When V_O in a-In-Hf-Zn-O (In:Hf:Zn = 3:1:2) is calculated with HISS (remark: a learned potential made the glass; not checked against measurements; in r2SCAN it would probably ionise first at most sites; a larger cell would probably lower r2SCAN's barrier at most sites), the standard deviation over sites of the lowest single-hop vacancy migration barrier, charge 0 is 0.87 eV.
When a defect pair of Hf-site Nb and a H interstitial (Nb_Hf–H_i) in monoclinic HfO2 (M_tot = 0 μ_B at q = 0, M_tot = 1 μ_B at q = -1) is calculated with r²SCAN (remark: the host also self-traps holes; such barriers missed their lab check, and real ones can be far lower), the classical h⁺ capture barrier (CCD curve crossing, q_initial = -1) is 2.50 eV and the Marcus barrier for hole capture in charge state -1 is 2.27 eV.
We ran DD-r2SCAN on a Sb vacancy defect (Vac_Sb) in zinc-blende GaSb in F-43m (M_tot = 1 μ_B at q = 0, M_tot = 0 μ_B at q = -1) (remark: one charge is never the lowest (negative U); the same atoms are lower as another defect) and found that its trap level Et − Ev (0/-1) is 0.36 eV and its trap depth Ec − Et (0/-1) is 0.34 eV.
We ran r²SCAN on the Ga vacancy plus 3 H near the interface of Al2O3 on GaN(0001) (Ga-face GaN(0001)/Al2O3, interface no. 1, 0.8 Å on the GaN side) (remark: one site in one model; not checked against measurements) and found that its binding energy relative to 3 free H atoms (positive if bound), Fermi level at mid-gap of GaN is 13.45 eV.
When cubic Mo3Al in Pm-3n (Cr3Si prototype, [110] tensile loading, all other stresses zero) is calculated with RPBE, the true axial stress σt under 1% tensile strain is 2.74 GPa, the true axial stress σt under 2.5% tensile strain is 6.57 GPa, the true axial stress σt under 5% tensile strain is 12.3 GPa, the true axial stress σt under 7.5% tensile strain is 17.0 GPa, the true axial stress σt under 10% tensile strain is 20.8 GPa and the true axial stress σt under 12.5% tensile strain is 23.7 GPa.
We ran HSE06-D3//r2SCAN+rVV10 on Ru(EtCp)2 adsorbed on fluorinated rutile TiO2(110), with 5.2 terminal F and 5.2 bridging F per nm² (molecular adsorption, coverage 0.87 nm⁻²) (remark: not checked against measurements; the program warned about an electronic state; the gap nearly closes, so it's sensitive to the cell and method; depends on the slab's thickness; the surface is metastable, as it has a lower form) and found that its E_slab+ads − E_slab − E_ads,free is -1.17 eV.
We ran r2SCAN+rVV10 on Ca+W co-substituted ZrO2 with the tetragonal P42/nmc structure (cation-site fractions: 3.12% Ca, 3.12% W) (σ = 0, single SQS configuration, Zr30CaWO64) and found that its cell volume per cation is 33.74 Å³.
We ran PBEsol ΔSCF on r2SCAN geometries on Cd on In's site next to Se on P's site in zinc-blende InP in F-43m (charge 0, atom: Cd with 3 P at 2.52 Å and 1 Se at 2.77 Å, part of the defect) (remark: such values missed their lab check, which had only other elements; one k-point can split like atoms by about 0.3 eV) and found that its ΔEB(Cd 3d) relative to Cd_In (q = -1) is 0.46 eV.